Simulation summary

## PtTe2, two-dimensional crystal, +2.25% uniaxial strain along a shortest lattice vector, other dimensions held
PBE results
mean distance to the nearest neighbour: 2.717 Å
height between the outermost atoms: 2.750 Å
shortest distance from Te to its first shell of neighbours: 2.717 Å
longest distance from Te to its first shell of neighbours: 2.732 Å

## RhCo2Ni (space group Pmm2), +2.4% uniaxial strain along [010], other dimensions held
PBE results
mean distance to the nearest neighbour: 2.536 Å
shortest distance from Co to its first shell of neighbours: 2.509 Å
longest distance from Co to its first shell of neighbours: 2.621 Å

## L21 Co2MnGe, on the lattice of MnCo2Si
PBEsol results
mean distance to the nearest neighbour: 2.407 Å
mean distance from the Ge site to its 8 nearest neighbours: 2.407 Å

## rutile GeO2 (space group P42/mnm), +2% biaxial strain in the (100) plane, other dimensions held
r²SCAN results
mean distance to the nearest neighbour: 1.907 Å
shortest distance from Ge to its first shell of neighbours: 1.907 Å
longest distance from Ge to its first shell of neighbours: 1.935 Å